Simulation summary

perovskite CaTiO3:Mg,Nb (1 Mg_Ti + 2 Nb_Ti per 8 f.u.), most stable of the configurations tested, unstressed, P1 space group; r²SCAN+rVV10 (remark: not checked against measurements); normalized projection of the VBM onto O atoms 0.95; relative contribution of Ti orbitals to the CB edge 0.72; relative contribution of Nb orbitals to the CB edge 0.20; relative contribution of O orbitals to the CB edge 0.07